formula & space group & method & remark & result \\
\hline
BeGeN2 & #115 & r²SCAN & - & E_hull (compound itself excluded from the hull) -158 meV per atom \\
Ir4Si3As & #36 & r²SCAN & with spin-orbit coupling & E_hull (compound itself excluded from the hull) 53 meV per atom \\
Ni2O3 & R-3 & r2SCAN+U & - & E_hull (compound itself excluded from the hull) 41 meV per atom \\
RbBa2SiO4F & I4/mcm & r²SCAN & - & E_hull (compound itself excluded from the hull) 37 meV per atom \\
TmTa5B12 & #166 & r²SCAN & - & E_hull (compound itself excluded from the hull) 45 meV per atom; N(EF) 0.25 per eV per atom \\
Ta4GeSi7 & #153 & r²SCAN & - & E_hull (compound itself excluded from the hull) 23 meV per atom; N(EF) 0.33 per eV per atom \\
HgPb2 & #164 & r²SCAN & - & E_hull (compound itself excluded from the hull) 20 meV per atom; N(EF) 0.45 per eV per atom \\
BaSrOs2Ir2B4 & #115 & r²SCAN & with spin-orbit coupling & E_hull (compound itself excluded from the hull) 41 meV per atom \\
Zr2Nb3Co4CuSn5 & I-4m2 & r²SCAN & - & E_hull (compound itself excluded from the hull) -13 meV per atom \\
NiCu3Be4 & #229 & r²SCAN & - & E_hull (compound itself excluded from the hull) 16 meV per atom; N(EF) 0.32 per eV per atom \\
SnSb4As3 & #160 & r²SCAN & - & E_hull (compound itself excluded from the hull) 23 meV per atom; N(EF) 0.24 per eV per atom \\
Li4Zn2P2S & #164 & r2SCAN+D4 & - & E_hull (compound itself excluded from the hull) 31 meV per atom \\
CuB3SeS3 & #12 & r²SCAN & - & E_hull (compound itself excluded from the hull) 59 meV per atom \\
TaNiGa & F-43m & r²SCAN & - & E_hull (compound itself excluded from the hull) -2 meV per atom \\
Zr2CO & #141 & r²SCAN & - & E_hull (compound itself excluded from the hull) 64 meV per atom \\
IrSi2 & #225 & r²SCAN & - & E_hull (compound itself excluded from the hull) 58 meV per atom; N(EF) 0.31 per eV per atom \\
metaboric acid & #5 & r²SCAN & - & E_hull (compound itself excluded from the hull) 50 meV per atom \\
Li4Ag2PoTe2 & P-3m1 & r2SCAN+D4 & with spin-orbit coupling & E_hull (compound itself excluded from the hull) 73 meV per atom \\
HfZr3N4 & #221 & r²SCAN & with spin-orbit coupling & E_hull (compound itself excluded from the hull) 41 meV per atom \\
Tl4Ge8S3 & P-3m1 & r2SCAN+rVV10 & - & E_hull (compound itself excluded from the hull) 40 meV per atom \\
Re2OsC & #187 & r²SCAN & with spin-orbit coupling & E_hull (compound itself excluded from the hull) 44 meV per atom \\
YTe2 & P4/nmm & r2SCAN+rVV10 & with spin-orbit coupling & E_hull (compound itself excluded from the hull) 41 meV per atom \\
Mg2Ni4SnSb & #123 & r²SCAN & - & E_hull (compound itself excluded from the hull) 71 meV per atom; N(EF) 0.44 per eV per atom \\
ScRhO3 & #161 & r²SCAN & - & E_hull (compound itself excluded from the hull) 15 meV per atom \\